Computed values

Within DD-PBE0, fluorine substituting for oxygen in amorphous indium zinc oxide with In:Zn = 2:1 (substitutional on O, original coordination Zn 1.87 Å / In 2.04 Å / Zn 2.05 Å) (remark: a learned potential made the glass; not checked against measurements; one site in one model; a lower form exists) is found to have a Fermi level, counted upwards from the conduction band minimum, at which the ion takes two electrons and parts into a neutral O vacancy and a distant ion (charge +1) of 0.47 eV.
the fluorine-on-oxygen substitutional defect in InGaZnO4 (amorphous) (where the removed O had bonds to Ga (1.85 Å), Zn (2.05 Å) and In (2.16 and 2.55 Å)) was studied in r²SCAN (remark: a learned potential made the glass; not checked against measurements; one site in one model), where its Fermi level, counted upwards from the conduction band minimum, at which the ion takes two electrons and parts into a neutral O vacancy and a distant ion (charge +1) equals 0.78 eV.
F on O's site in amorphous In-Ga-Zn oxide (In:Ga:Zn = 5:1:3) (at an O site originally bonded to Zn at 1.91 Å, Zn at 1.98 Å, In at 2.29 Å, In at 2.50 Å) was studied in HSE06 (relaxed in HSE06) (remark: a learned potential made the glass; not checked against measurements; one site in one model; includes a lasting rearrangement of the glass), where its Fermi level, counted upwards from the conduction band minimum, at which the ion takes two electrons and parts into a neutral O vacancy and a distant ion (charge +1) equals 1.32 eV.
Within HSE06 (relaxed in HSE06), substitutional F at the O site in a-InGaZnO with In:Ga:Zn = 3:1:1 (O site originally coordinated by four In atoms at 2.10, 2.18, 2.23 and 2.40 Å) (remark: a learned potential made the glass; not checked against measurements; one site in one model; includes a lasting rearrangement of the glass) is found to have a Fermi level, counted upwards from the conduction band minimum, at which the ion takes two electrons and parts into a neutral O vacancy and a distant ion (charge +1) of 0.89 eV.